First-principles data

| crystal | case | functional | remark | result |
|---|---|---|---|---|
| reaction RhCp(CO)2* → Rh(CO)2* + (Cp)* on Rh(211) precovered with 7.9 NH per nm² | simulation cell of 1.78 nm² in the surface plane | RPBE//rev-vdW-DF2 | an adsorbate's ring lies on the surface, and has nearly left its metal | E_TS − E_IS, with the adsorbed reactant as initial state 0.41 eV |
| loss of one H atom from adsorbed (CH3)2NNH2 to the Ru(0001) surface, leaving CH3N(CH2)NH2* and H*, at a CH2CHCH2 precoverage of 2.9 per nm² | simulation cell of 1.02 nm² in the surface plane | r2SCAN+rVV10//rev-vdW-DF2 | the same calculation in rev-vdW-DF2 missed its lab check on clean surfaces' barriers | E_TS − E_IS, with the adsorbed reactant as initial state 0.48 eV; change in apparent activation energy relative to the clean surface, both measured from the gas phase 0.69 eV |
| the reaction IrCp(CO)2* → Ir(CO)2* + (Cp)* on Ir(111) precovered with 3.7 NH per nm² | 1.61 nm² cell | RPBE//rev-vdW-DF2 | an adsorbate's ring lies on the surface, and has nearly left its metal; the layer has a lower arrangement that the search missed; the search may have missed a lower arrangement of the layer | E_TS − E_IS, with the adsorbed reactant as initial state 0.44 eV |
| reaction MoO2(acac)2* → MoO2(CH3C(O)CC(CH3)O)(acac)* + H* on Mo(110) precovered with 14.3 Al per nm² | 1.75 nm² cell, acac: acetylacetonate | rev-vdW-DF2 | this method missed its lab check on clean surfaces' barriers; the barrier may be too high, as the path starts above the reactants' lowest state | E_TS − E_IS, with the adsorbed reactant as initial state 1.00 eV; apparent activation barrier, referenced to the gas-phase reactant -4.09 eV; change in apparent activation energy relative to the clean surface, both measured from the gas phase 1.32 eV |
| dissociation step Al(CH3CH(CH2)CH3)Cl2_ads → Al(CH3CH(CH2)CH3)Cl_ads + Cl_ads at the Al-terminated (100) facet of NiAl | - | RPBE//rev-vdW-DF2 | - | E_TS − E_IS, with the adsorbed reactant as initial state 0.19 eV; apparent activation barrier, referenced to the gas-phase reactant -1.40 eV |
| elementary step CH4* → CH3* + H* on IrAl(110) (Al/Ir termination) precovered with 7.8 CH3 nm⁻² | simulation cell of 1.02 nm² in the surface plane | rev-vdW-DF2 | this method missed its lab check on clean surfaces' barriers; the barrier may be too high, as the path starts above the reactants' lowest state | E_TS − E_IS, with the adsorbed reactant as initial state 1.88 eV; reverse activation barrier from the separately adsorbed products 0.65 eV; apparent activation barrier, referenced to the gas-phase reactant 1.77 eV; change in apparent activation energy relative to the clean surface, both measured from the gas phase 1.24 eV |
| CH2* dissociation to CH* + H* on the RuAl(110) surface exposing both Al and Ru | - | r2SCAN+rVV10//rev-vdW-DF2 | the same calculation in rev-vdW-DF2 missed its lab check; the slab's lower magnetic state isn't used | E_TS − E_IS, with the adsorbed reactant as initial state 0.18 eV |
| CH3N* → CH2N* + H*, Al/Cu-terminated η2-CuAl(001), axes b < c < a | - | optB88-vdW//rev-vdW-DF2 | the same calculation in rev-vdW-DF2 missed its lab check | E_TS − E_IS, with the adsorbed reactant as initial state 0.36 eV |
| reaction Ti(CH3CH(CH3)O)* → Ti* + CH3CH(CH3)O* on Si/Ti-terminated C54-TiSi2(131) (axes a < b < c) | - | rev-vdW-DF2 | this method missed its lab check | E_TS − E_IS, with the adsorbed reactant as initial state 0.69 eV |
| surface reaction Ta(CH3O)4(NH)* → Ta(CH3O)3(NH)* + CH3O* on the N termination of ε-phase TaN(10-11) | - | r2SCAN+rVV10//rev-vdW-DF2 | the same calculation in rev-vdW-DF2 missed its lab check; the barrier may be too low, as DFT didn't follow the whole path | E_TS − E_IS, with the adsorbed reactant as initial state 0.15 eV |